DFT results

1. Ca2NbPt4Ge3 (space group P-4m2): r2SCAN mean interband ε2 from 800 to 2500 nm 27
2. Cs6K3GaSb4 (space group P63/mmc): r²SCAN+rVV10 electrons per atom (filled shells, Ga 4p) 2.1, electrons per atom (filled shells, Sb 5s) 1.7, band centre from the valence band top (filled shells, Sb 5s) -7.74 eV, electrons per atom (filled shells, Sb 5p) 4.5, band centre from the valence band top (filled shells, Sb 5p) -0.70 eV
3. CuPt₃O₈ (space group R3̄m): r²SCAN+rVV10 (remark: metallic, and in good metals electrons carry most of the heat) bulk over shear modulus 1.89, longitudinal sound speed 3.95 km/s, transverse sound speed 2.20 km/s, mean sound speed 2.45 km/s, Debye temperature 323 K, minimum lattice thermal conductivity 0.91 W/(m K)
4. TiCo₆Ga₅ (space group Cmmm): r2SCAN field gradient Vzz (Ti) -0.36 ×10²¹ V/m², field gradient's asymmetry (Ti) 0.00, quadrupole coupling size (Ti) 2.14 MHz, highest NQR line (Ti) 0.458 MHz
5. Bi₂ZnPtO₆ (space group P2₁/c): r2SCAN shear modulus 47.2 GPa, Young's modulus 124 GPa, Poisson ratio 0.31, density 10.1 g/cm³, hydrostatic bulk modulus 110 GPa, universal anisotropy index 0.68
6. Tl2SiS3 (space group P-1): HSE06 calculated band gap 2.6 eV [experimental value: band gap = 2.6 eV]
7. Ba8AgBi5 (space group I-4): r²SCAN shifted to the HSE06 gap with spin–orbit coupling refractive index at long wavelengths 3.57, electronic permittivity 12.7, refractive index at 589 nm 3.10, birefringence at long wavelengths 0.272, birefringence at 589 nm 0.131, onset of direct absorption at 1 per μm 0.90 eV
8. Ta₄Rh₅In (space group P4/mmm): r2SCAN formation energy -0.5 eV/atom
9. NiPdUO₆ (space group P4₂nm): r²SCAN+U electron effective mass 4.80 m_e
10. WMnRuGa (space group F4̄3m): r2SCAN reflectance (450 nm) 60 %, reflectance (550 nm) 65 %, reflectance (633 nm) 59 %, reflectance (650 nm) 59 %
11. K₃NaZn₂Ge₂ (space group Pm): r2SCAN quadrupole coupling size (Zn) 40.9 MHz, highest NQR line (Zn) 12.2 MHz
12. La₄RuGe₃ (space group Pmm2): r2SCAN nearest neighbours (La–Ru) 2.39 Å, nearest neighbours (Ge–Ge) 2.66 Å, nearest neighbours (Ru–Ge) 2.76 Å, nearest neighbours (La–Ge) 3.10 Å